DFT results

With HSE06, we obtain for the vacancy-P pair (V_C–P_Si) in 3C-carborundum (3C polytype, charge +2, spin 1/2, about C3v symmetry, nucleus: Si with 3 C at 1.84 to 1.86 Å, 3.27 Å from the atom with the most spin, mean of 3 alike) a Voronoi atomic spin population ρ of 0.081 electrons, a l = 0 projected spin population in the atom's PAW sphere of 0.004 electrons, a p-projected spin magnetization within the atom's PAW sphere of 0.022 electrons and a d-projected spin magnetization within the atom's PAW sphere of 0.004 electrons.
Calculations on the H-Ta pair (H_i–Ta_Hf) in monoclinic hafnium(IV) oxide (charge -1, spin 1/2, about C1 symmetry, nucleus: Hf with 7 O at 2.07 to 2.25 Å, 3.49 Å from the atom with the most spin) with PBEsol on HSE06 geometries yield a Voronoi atomic spin population ρ of 0.019 electrons.